DFT results

Q: What does SevenNet-0 (machine-learned potential) give for a neutral Mg interstitial in Mg3Ga [P-6m2] (48-atom cell, Mg-rich)?
A: The formation energy is 0.2 eV.

Task: estimate the r2SCAN result for a neutral P-site vacancy in Ga$_{4}$N$_{2}$PAs [Pm] (32-atom supercell, referenced to the pure elements).
Answer: formation energy 1.0 eV

Q: What does r2SCAN give for a neutral Ag vacancy (site 7 of 7) in Ag14GaGe [Amm2] (32-atom cell, from the pure elements)?
A: The formation energy is 0.7 eV.

Task: estimate the PBEsol result for a neutral Hf-site vacancy (site 1 of 3) in Hf$_{5}$TiC$_{2}$N$_{4}$ [P$\bar{3}$m1] (36-atom supercell, referenced to the pure elements).
Answer: formation energy 5.7 eV

Q: What does r²SCAN+D3(BJ) give for a neutral Pt-site vacancy (next to 10 Mo and 2 W) in WMo$_{8}$Pt$_{3}$ [P2/m] (24-atom supercell, referenced to the pure elements) (remark: doubtful: it includes the strain energy of another functional's geometry)?
A: The formation energy is 4.5 eV.

Task: estimate the AM05 result for a neutral W-site vacancy (site 3 of 3) in ordered W$_{0.75}$Mo$_{0.25}$ [C2/m] (32-site supercell, μ_Mo at the Mo-rich limit) (remark: doubtful: it includes the strain energy of another functional's geometry).
Answer: formation energy 3.8 eV

Q: What does r²SCAN+D4 give for a neutral Li self-interstitial in ordered Rb$_{0.5}$Li$_{0.5}$Br [Immm] (40-atom supercell, referenced to the pure elements) (remark: doubtful)?
A: The formation energy is 1.5 eV.

Task: estimate the LDA result for a neutral Sn antisite on the Ge site (site 5 of 9) in Sn$_{3}$Ge$_{9}$Si$_{2}$ [P1] (28-atom supercell, referenced to the pure elements) (remark: doubtful: it includes the strain energy of another functional's geometry).
Answer: formation energy 0.1 eV